BaAl in #74 / WC / near-Fermi-level density of states (DOS, window half-width ≈ 0.2 eV): 0.682 states/eV per atom / Fermi velocity averaged over the Fermi surface: 4.642 10⁵ m/s
K2MgH3F in #71, +2% biaxial strain in the (001) plane, other dimensions held / PBEsol (remark: without LO-TO splitting) / highest Γ-point phonon frequency: 1126 1/cm